Calculated properties

1. Ba3P3Ru [P-1, #2]: r2SCAN mass per unit volume 4.75 g/cm3, E_hull (compound itself excluded from the hull) 80 meV atom⁻¹, cohesive energy 4.35 eV/atom, DOS(E_F) 0.12 per eV per atom
2. NbVO5 [P4/n]: r2SCAN mass per unit volume 4.03 g/cm3, E_hull (compound itself excluded from the hull) 7 meV atom⁻¹, cohesive energy 6.33 eV/atom
3. SrW3 [P4/nmm]: r2SCAN mass per unit volume 10.28 g/cm3, E_hull (compound itself excluded from the hull) 100 meV atom⁻¹, cohesive energy 6.32 eV/atom, DOS(E_F) 0.45 per eV per atom
4. alpha-manganese arsenide: r2SCAN mass per unit volume 6.22 g/cm3, E_hull (compound itself excluded from the hull) -66 meV atom⁻¹, cohesive energy 3.50 eV/atom, DOS(E_F) 0.40 per eV per atom [experimental value: density 6.18 g/cm³]
5. Ir2O5Sr [Pbcm, #57]: r2SCAN+rVV10 mass per unit volume 9.82 g/cm3, E_hull (compound itself excluded from the hull) 45 meV atom⁻¹, cohesive energy 5.44 eV/atom, DOS(E_F) 0.35 per eV per atom
6. alpha-quartz SiO2 [P3221]: PBEsol mass per unit volume 2.59 g/cm3 [experimental value: density 2.65 g/cm³ (β-quartz (low-temperature form, trigonal), 293 K)]
7. GaSiTh [Imma, #74]: r2SCAN mass per unit volume 8.53 g/cm3, E_hull (compound itself excluded from the hull) 9 meV atom⁻¹, cohesive energy 5.16 eV/atom, DOS(E_F) 0.58 per eV per atom
8. Rh2S6SiZn [P-31c, #163]: r2SCAN+rVV10 mass per unit volume 4.73 g/cm3, E_hull (compound itself excluded from the hull) 77 meV atom⁻¹, cohesive energy 4.33 eV/atom